compound, case, theory, remark, result
gaseous AlH(NMe2)2, name: bis(dimethylamido)hydridoaluminium, CCSD(T)//ωB97X-D3(BJ), -, vertical ionization energy 8.05 eV
β2 phase of the otherwise clean GaAs(001)-(2×4) surface, "reaction AsH2* + H* → AsH* + H2(g) (elimination from an adsorbed fragment; the group's H leaves with the other site's H) at a threefold atom at the trench's edge and the dimer atom that it bears (Ga-AsH2 and As-H), 2.55 nm² supercell", r2SCAN+rVV10, not checked against measurements; the path's product lies well above the lowest, reaction energy ΔEr to the isolated products 1.70 eV; reaction energy with products still adsorbed 1.67 eV; desorption energy of the volatile product 0.03 eV